defect complex of an oxygen vacancy and an added nitrogen atom near the a-Al<sub>2</sub>O<sub>3</sub>/a-InGaZnO<sub>4</sub> heterointerface, z = 1.5 Å into amorphous InGaZnO<sub>4</sub>, with z = 0 at interface 1 by HISS (remark: one site in one model; the carrier is trapped on other atoms nearby; includes a wider rearrangement of the stack; not checked against measurements) => energy gain on capture of a free N atom (positive if bound), Fermi level at the a-InGaZnO<sub>4</sub> conduction band minimum 5.29 eV
defect complex of an oxygen vacancy and an added nitrogen atom near the a-Al<sub>2</sub>O<sub>3</sub>/a-InGaZn<sub>4</sub>O<sub>7</sub> heterointerface, z = 1.0 Å into amorphous InGaZn<sub>4</sub>O<sub>7</sub>, with z = 0 at interface 1 by r²SCAN (remark: one site in one model; not checked against measurements) => detachment energy of nitrogen as a free atom, with the charge state staying at 0 5.17 eV
defect complex of an oxygen vacancy and an added nitrogen atom near the a-SiO<sub>2</sub>/a-InGaZnO<sub>4</sub> heterointerface, z = 0.8 Å into amorphous InGaZnO<sub>4</sub>, with z = 0 at interface 1 by HSE06 (remark: one site in one model; a lower structure may be missing; the passivant doesn't stay bonded at the defect; includes a wider rearrangement of the stack; an unsure charge correction; its depth differs with its charge; not checked against measurements) => binding energy E<sub>b</sub> referenced to an isolated N atom, positive for a bound state, for the Fermi level at the valence band maximum of amorphous InGaZnO<sub>4</sub> 7.03 eV, energy required to remove the N atom to a free atom, with the Fermi level at midgap of amorphous InGaZnO<sub>4</sub> 4.41 eV
defect complex of an oxygen vacancy and an added nitrogen atom near the a-Al<sub>2</sub>O<sub>3</sub>/a-InGa<sub>3</sub>Zn<sub>2</sub>O<sub>8</sub> heterointerface, z = 4.9 Å into amorphous InGa<sub>3</sub>Zn<sub>2</sub>O<sub>8</sub>, with z = 0 at interface 1 by r²SCAN (remark: one site in one model; a lower structure may be missing; a lower electronic state wasn't relaxed; includes a wider rearrangement of the stack; not checked against measurements) => binding energy E<sub>b</sub> referenced to an isolated N atom, positive for a bound state, for the Fermi level at the valence band maximum of amorphous InGa<sub>3</sub>Zn<sub>2</sub>O<sub>8</sub> 3.03 eV